Simulation summary

We ran rigid-ion Morse (force field) on CuFeSn2O6 (space group R3, No. 146) and found that its lowest optical phonon at the zone centre (negative if imaginary) is 79.92 cm⁻¹.

We ran LDA on Sc2Se2Te (space group I-4m2, No. 119) and found that its lowest optical phonon at the zone centre (negative if imaginary) is 29.78 cm⁻¹.